First-principles data

- interfacial Mg at coincident Mo(110)/TiN(001), most stable site, one solute atom per 0.84 nm², matched at 12:10 surface cells, rotated by 26.2°, TiN strained by -1.9% and -4.1%: DFT-r2SCAN (remark: an idealized interface, with no sites tried inside the TiN) nearest N neighbor distance of the Mg solute 2.15 Å, nearest Mo neighbor distance of the Mg solute 2.74 Å, nearest Ti neighbor distance of the Mg solute 2.80 Å, Bader partial charge of the Mg impurity atom 1.54 e, V_Vor(Mg solute) 18.0 Å^3